WC gives a neutral N interstitial in PdCuIn4 (I422) (24-atom cell, from the pure elements) (remark: doubtful: it includes the strain energy of another functional's geometry) an energy of formation of 0.84 eV.
vdW-DF-cx gives tetragonal Y$_{4}$Au$_{3}$Zn (P4/mmm) a computed VBM–CBM gap of 0.00 eV.